DFT results

With SCAN+rVV10, we obtain for the (001) surface of K2HgCl4 (C2/m) (20.6 Å film) an ionization potential of 6.18 eV.
Calculations on a (11-20) slab of GaAlAs<sub>2</sub> (gallium aluminum arsenide) (P-3m1, #164) (5.6 Å thick) with HSE (remark: doubtful: the cell's symmetry or starting geometry may have kept it from a lower structure) yield a work function of 5.41 eV.
Calculations on a copper-for-platinum substitution (6-fold site) in Pt<sub>3</sub>Se<sub>4</sub> (platinum selenide) (I4<sub>1</sub>/amd, #141) (substituted fraction x = 1/12) with GGA-PBEsol yield a substitution energy of 0.63 eV.
With GGA-PBEsol, we obtain for Rh<sub>3</sub>BSn (I4/mcm, #140) a bulk modulus of 225 GPa.